crystal & symmetry & functional & absolute value of the nuclear quadrupole coupling constant of iridium [MHz] & highest-frequency Ir NQR line [MHz] \\
\hline
orthorhombic ScNiRhIr & Pmmm, #47 & DFT-r2SCAN & 259 & 131 \\